Calculated properties

## bare Co(0001), surface Co atom (bonded to 9 Co, and to O and C of the adsorbate; 0.1 Å above the adsorbate-free surface's top heavy atom; one of 3 alike) beside intact adsorbed W(CO)6, coverage 1.19 per nm²
RPBE ΔSCF on r2SCAN+rVV10 geometries results
remark: its lab check passed, but had no case like this; its calibration, in a metal, may not carry over; at best metastable, as a reacted form is lower; about the mean of a spin-split line
binding energy of the Co 2p3/2 photoemission line (zero at the Fermi level, calibrated using one measured line): 778.10 eV